DFT results

According to r²SCAN with semicore states, an In atom (bonded to 5 O at 2.05 to 2.27 Å) in a-InGaZnO₄ at a low density of 5.53 g/cm³ (pristine, quenched model 4) (remark: such values missed their lab check, which had only other elements; a learned potential made the glass; the sign means little, as η is near 1) has a quadrupole coupling C_Q of ¹¹⁵In of 257 MHz.